Simulation summary

Q: What does an optimally tuned hybrid (PBE-based, with a spin-orbit correction) give for tetragonal Mg3ZnSe4 (space group #121)?
A: The calculated optimally tuned hybrid-functional separation between the lowest direct gap and the fundamental gap is 0.00 eV.

Task: estimate the r2SCAN meta-GGA result for hexagonal VIrB (space group #189) (no spin).
Answer: D_calc 12.81 g/cm³, cohesive energy Ec 6.58 eV per atom and D(EF) 0.88 per eV per atom

Q: What does r2SCAN+U give for rhombohedral Pb7Mn2O11 (space group #146)?
A: The D_calc is 6.71 g/cm³ and the energy relative to competing phases is 287 meV atom⁻¹.

Q: What does r2SCAN+rVV10 give for TlF-I?
A: The D_calc is 8.66 g/cm³ and the cohesive energy Ec is 3.49 eV per atom.
As measured, TlF (Pbcm) has a density of 8.23 g/cm³ (277 K) and a cohesive energy of 582 kJ/mol (heats of formation).

Task: estimate the r2SCAN meta-GGA result for Mg2ZrCl2F6 (space group C2/m).
Answer: D_calc 2.67 g/cm³, energy relative to competing phases 58 meV atom⁻¹ and cohesive energy Ec 4.98 eV per atom

Task: estimate the HSEsol result for orthorhombic Y2GeCl2 (space group #59).
Answer: net spin moment 0.00 μB/atom

Q: What does HSE06 hybrid DFT give for trigonal HfCu2P2 (space group #164)?
A: The D_calc is 7.91 g/cm³ and the energy relative to competing phases is -70 meV atom⁻¹.

Q: What does r2SCAN meta-GGA give for cubic Ba2CePtO6 (space group #225)?
A: The D_calc is 7.81 g/cm³, the energy relative to competing phases is -56 meV atom⁻¹ and the cohesive energy Ec is 5.72 eV per atom.